Sn₃As₄ (P6₃/m) / PET-OMat-S (machine-learned potential) / volume per atom 33.3 A^3/atom
TiWAl2 (Pmmm) / r2SCAN / volume per atom 15.5 A^3/atom
WCrB₂ (Amm2), under biaxial strain of +1.2% in the (100) plane / LDA / volume per atom 9.3 A^3/atom
NiCo₃Si₈ (Pm3̄m) / PET-OMat-S (machine-learned potential) / volume per atom 12.8 A^3/atom